Σ77 (8-23)[11-2] symmetric tilt grain boundary in fcc Ir by GGA-PBEsol (remark: not checked against measurements) -> W_sep (work of separation) 4.97 J m⁻²
unpassivated silicon (100) in the p(2×2) tilted-dimer structure, C atom (bonded to O and W; C-O 1.14 Å, C-W 2.06 Å; one of 3 alike) of intact adsorbed W(CO)6, surface coverage 0.85 nm⁻² by r2SCAN on r2SCAN+rVV10 geometries (remark: at best metastable, as a reacted form is lower) -> Bader effective charge of carbon in the ground state 0.90 e, spread of the C 1s initial-state shifts across like atoms (highest minus lowest) 0.10 eV
cyclo[CCHCH(O)CH2CH2CH]_ad + O_ad → cyclo[CCCH2CH2CH(O)CH]_ad + OH_ad on the (110) surface of W by harmonic transition-state theory on rev-vdW-DF2 (remark: this method missed its lab check on barriers) -> common logarithm of the rate constant of the forward reaction in s⁻¹ per site, at 200 °C and unit coverages 2.6, common logarithm of the rate constant of the forward reaction in s⁻¹ per site, at 300 °C and unit coverages 4.5, common logarithm of the rate constant of the forward reaction in s⁻¹ per site, at 400 °C and unit coverages 5.8, lg(k_rev/s⁻¹) at 300 °C, site-normalised, unit coverages 7.7
gas-phase EI fragmentation pathway WOI2 + e⁻ → WOI + I⁺ + 2e⁻ by PBE0-D3(BJ)//ωB97X-D3(BJ) (remark: not checked against measurements; includes a large, rough spin-orbit shift) -> 0 K thermochemical threshold energy 13.75 eV
hydroxylated monoclinic HfO2(-111), with 2.3 terminal OH and 2.3 bridging OH per nm², Si atom (bonded to C and 3 Cl, and to O of the surface) of intact adsorbed Si(nPr)Cl3, coverage 0.76 per nm² by r2SCAN+rVV10 (remark: at best metastable, as a reacted form is lower) -> d(Si–C) 1.86 angstrom, Si-Cl bond length (min) 2.14 angstrom, longest Si-Cl bond distance 2.32 angstrom, silicon–oxygen bond distance to the surface 1.71 angstrom, height along the surface normal, measured from the adsorbate-free slab's topmost heavy atom 1.5 angstrom
Ir(110)/w-AlN(0001)/Ir(110) capacitor in short circuit, 8 cation layers thick, fcc Ir strained to match the film, abrupt interfaces, single domain by LDA on r2SCAN+rVV10 geometries (remark: not checked against measurements) -> out-of-plane electric field E_film (negative if opposed to the polarization P) -2.8 MV/cm
SiHOC(CH3)(CHC(CH3)(O)) adsorbed on Mo(321) by rev-vdW-DF2 -> shortest C–Mo bond length between adsorbate and surface 2.41 angstrom, shortest O–Mo bond length between adsorbate and surface 2.12 angstrom, shortest H–Mo bond length between adsorbate and surface 1.87 angstrom, shortest Si–Mo bond length between adsorbate and surface 2.44 angstrom, max. C-C bond length (adsorbate) 1.51 angstrom, largest C-O bond length inside the adsorbate 1.44 angstrom
polar orthorhombic (Pca21) ZrO2 with Bi on 6.25% of the cation sites and compensating vacancies on 1.56% of the O sites, stress-free, one quasi-random Zr30Bi2O63 cell, uniform polarization reversal with oxygen crossing the cation planes, through Pbcm by r2SCAN+rVV10 -> volume per cation at the transition state 33.60 Å³, computed E_gap (at the transition state) 2.94 eV
TiO2 (anatase, 8 f.u. cell, 1 Ce in place of Ti), stress-free, space group Cmm2, the ideal anatase cell's axes a ≤ b by PBEsol on r2SCAN+rVV10 geometries (remark: not checked against measurements; functionals give different space groups) -> mean Born effective charge Z*aa of O -3.23 e, average Born dynamical charge of O along b -3.12 e, mean oxygen Born dynamical charge along c -2.77 e
polar orthorhombic Hf0.5Zr0.5O2 with Ge substituting for 3.12% of the cations, zero external stress, one Zr16Hf15GeO64 SQS supercell, one domain, index 1 for the long axis and 3 for the polar axis, pointing along P relative to fluorite by HSE (remark: not checked against measurements) -> d33 -1.8 pm/V, d31 -5.8 pm/V, d32 -1.8 pm/V, d15 -5.5 pm/V, d24 7.9 pm/V, d33,f (clamped film, along c) -3.65 pm/V
Co native oxide surface model: wurtzite CoO(0001), 5.7 OH/nm², all bridging, reaction HfCl4 → HfCl3* + Cl* at a full inhibitor layer of acetic acid (bound by AcOH + OH* → C2H3O2* + H2O; 5.7 per nm²), 10 Pa gas pressure, 1.40 nm² cell by transition-state theory on r2SCAN+rVV10 (remark: not checked against measurements; an unconfirmed saddle; in the adsorbed product the ligand only bridges to the surface; the product can fall back, so it assumes a further step that takes 1 s; with estimated vibrations) -> log10 of the net rate per site in s⁻¹ at 150 °C, ignoring competing reactions -14.2, log10 of the net rate per site in s⁻¹ at 250 °C, ignoring competing reactions -14.0, log10 of the net rate per site in s⁻¹ at 350 °C, ignoring competing reactions -13.8
F_i in a-In-Ga-Zn-O (In:Ga:Zn = 1:3:2), charge -1, as a fluoride ion, with F bonded to In at 2.12 Å, Zn at 2.35 Å, In at 2.39 Å by r²SCAN (remark: a learned potential made the glass) -> highest harmonic vibrational frequency of the defect atoms (host fixed) 388 1/cm, Bader charge of that F -0.80 e